According to ωB97M-V/C-PCM//B3LYP-D4, the breaking of the Si-N bond in a cluster model of SiBN, Si(NH₂)₃-NHBH₂, on reaction with HF₂⁻ in the aqueous phase (3 extra explicit H2O, [etchant] = 1 M, associative pathway) (remark: this method missed its lab check; probably overstates the barrier, as another protonated group would leave first; a lower path may exist; ωB97M-V's Si-N barriers are far below those from measured etch rates) has an effective activation Gibbs energy at 25 °C (maximum rise above the lowest preceding minimum, reactants included) of 86.4 kJ/mol and a per-bond log10 TST rate (rate in s⁻¹) for 1 M etchant at T = 25 °C of -2.3.
According to r2SCAN-D4/SMD//B3LYP-D4, Si-Si bond breaking in Si(OSiH₃)(SiH₃)₂-SiH₃ (cluster model of Si with a native oxide overlayer, etchant: HF₂⁻, solvent: water) (1 M etchant, +3 explicit H2O, direct reaction, no adduct formed) (remark: this method missed its lab check; B3LYP-D4 and ωB97M-V disagree, so the saddle may be misplaced; a lower path may exist) has an effective activation Gibbs energy at 25 °C (maximum rise above the lowest preceding minimum, reactants included) of 97.1 kJ/mol and a per-bond log10 TST rate (rate in s⁻¹) for 1 M etchant at T = 25 °C of -4.2.
According to LC-ωPBE-D3(BJ)/SMD//B3LYP-D4, the breaking of the Si-O bond in a cluster model of SiO₂, Si(OH)₂F-OSiH₃, on reaction with NH₂O⁻ in the aqueous phase (3 extra explicit H2O, [etchant] = 1 M, associative pathway) (remark: this method missed its lab check) has an effective activation Gibbs energy at 25 °C (maximum rise above the lowest preceding minimum, reactants included) of 68.4 kJ/mol and a per-bond log10 TST rate (rate in s⁻¹) for 1 M etchant at T = 25 °C of 0.8.
According to DLPNO-CCSD(T)/CBS//B3LYP-D4 plus ωB97M-V/SMD solvation, neutral Si–N hydrolysis of Si(OH)₃-NH₂ (Si3N4 cluster model) in water (no further explicit waters, etchant at 1 mol/L, associative path) (remark: this method missed its lab check; ωB97M-V's Si-N barriers are far below those from measured etch rates) has an effective activation Gibbs energy at 25 °C (maximum rise above the lowest preceding minimum, reactants included) of 98.0 kJ/mol and a log10 of the pseudo-first-order Eyring rate constant per bond in s⁻¹ at 25 °C in pure water of -4.4.
At the LC-ωPBE-D3(BJ)/SMD//B3LYP-D4 level, H₃PO₄ attack on SiF₃-OB(OH)₃⁻, a cluster representing borosilicate glass, with Si–O bond breaking in aqueous medium (3 extra explicit H2O, [etchant] = 1 M, associative pathway) (remark: this method missed its lab check) shows an effective activation Gibbs energy at 25 °C (maximum rise above the lowest preceding minimum, reactants included) of 27.4 kJ/mol and a per-bond log10 TST rate (rate in s⁻¹) for 1 M etchant at T = 25 °C of 8.0.
According to r2SCAN-D4/SMD//B3LYP-D4, Ge–H bond scission by OH⁻(aq) in the GeH(GeH₃)₂-H cluster model of germanium (no further explicit waters, etchant at 1 mol/L, direct path with no adduct) (remark: this method missed its lab check; rough, as its top isn't a saddle; with so few waters the separated reactants lie too high, so the etchant seems too reactive; ωB97M-V's barriers for Ge and SiGe are far above those from measured etch rates) has an effective activation Gibbs energy at 25 °C (maximum rise above the lowest preceding minimum, reactants included) of 77.3 kJ/mol and a per-bond log10 TST rate (rate in s⁻¹) for 1 M etchant at T = 25 °C of -0.8.
According to PBE0-D3(BJ)/SMD//B3LYP-D4, the aqueous cleavage of the Ge-O bond of Ge(OGeH3)(OH)2-OGeH3 (a cluster model of GeO2) by F⁻ (3 further explicit waters, etchant at 1 mol/L, an alternative to the lowest path found, associative path) (remark: this method missed its lab check) has an effective activation Gibbs energy at 25 °C (maximum rise above the lowest preceding minimum, reactants included) of 74.9 kJ/mol.
At the ωB97M-V/C-PCM//B3LYP-D4 level, the reaction in which H₂O₂ oxidizes the Si-Si bond of the silicon model cluster SiH(SiH₃)(OH)-SiH₃ in water (+3 explicit H₂O, c(etchant) = 1 mol/L, stepwise oxidation, alternative to the most favorable path found) (remark: this method missed its lab check) shows an effective activation Gibbs energy at 25 °C (maximum rise above the lowest preceding minimum, reactants included) of 110.5 kJ/mol.